Crystal	Space group	Case	Method	Remark	Result	experiment
BaSbAsP	Cm	-	HSE06	-	ΔE$_{mix}$ vs. C2/m BaAs$_2$P and C2/m BaSb$_2$P 13.78 meV/atom	-
GeS$_2$ (germanium(IV) sulfide)	P2$_1$/c	-	r²SCAN	doubtful: it includes the strain energy of another functional's geometry	heat of formation -0.42 eV per atom	GeS2 (phase not stated): formation enthalpy -125.4 kJ/mol (298 K)
Sc$_8$P$_3$S$_4$O	R$\bar{3}$m	I replacing S (site 1 of 2), 1 out of 8	r²SCAN	-	DOS within ~0.4 eV of E$_F$ 0.426 states/eV per atom	-
La$_2$Au$_3$AgAl$_4$	P$\bar{4}$m2	neutral vacant Al site (site 1 of 3), supercell size: 30 atoms, reference: pure elements	PBEsol	-	defect formation enthalpy ΔH$_f$ 2.17 eV	-
(100) CaAuZn$_3$ surface	I4mm	4.1 Å thick	WC	-	workfunction 3.01 eV	-
Ni$_2$Au$_3$CuSn$_6$	P$\bar{3}$m1	neutral Cu-on-Sn antisite (site 2 of 3), simulation box of 36 atoms	r²SCAN	-	average outward displacement of the defect's nearest neighbors -0.051 angstrom; maximum atomic displacement in the host lattice 0.127 angstrom	-
(010) Ta$_3$TiC$_3$Si surface	Cm	6.1 Å thick	r²SCAN	-	surface energy 2.66 J/m2	-
(001) NiCu surface	C2/m	3.8 Å thick	r²SCAN	-	calculated bandgap energy 0.00 eV	-
AlVO$_3$	C2/m	-	WC	-	net magnetic moment μ 0.40 μB per atom	-
(10$\bar{1}$0) Ni$_6$Zn$_2$Ge surface	P$\bar{6}$2m	5.9 Å thick	r²SCAN+rVV10	-	DOS within ~0.2 eV of E$_F$ 0.896 states/eV per atom	-
cadmium tin diphosphide chalcopyrite	-	Re replacing Cd, 1 out of 10	r²SCAN	-	a-axis lattice constant 5.892 angstrom; c-axis lattice parameter 11.67 angstrom; average nearest-neighbor distance at the 4-coordinate dopant site 2.285 angstrom; relative change in volume per atom -0.761 %	-
La$_3$RhPt$_2$In$_3$	P31m	Pb replacing In, 1 out of 9	PBEsol	-	DOS within ~0.4 eV of E$_F$ 0.685 states/eV per atom	-